samarium gallium garnet (Sm3Ga5O12): theory against experiment

Bulk modulus: calculated: r²SCAN 174 GPa | lab: 169.27 GPa (garnet, cubic, 293 K, adiabatic, from single-crystal elastic constants, ultrasonic pulse)
C12: calculated: r²SCAN 118 GPa | lab: 113.5 GPa (garnet); 113.52 GPa (garnet, single crystal, 293 K)
Density: calculated: r²SCAN 6.86 g/cm³; HSE06 6.86 g/cm³ | lab: 6.857 g/cm³ (garnet, cubic, 293 K, X-ray)
C44: calculated: r²SCAN 88.4 GPa | lab: 86.04 GPa (garnet, single crystal, 293 K); 86 GPa (garnet)
Transverse speed of sound: calculated: r²SCAN 3.56 km/s | lab: 3.522 km/s (garnet, 293 K, Hill average of single-crystal elastic constants, ultrasonic pulse)
Debye temperature: calculated: r²SCAN 516 K | lab: 512 K (garnet, from elastic constants)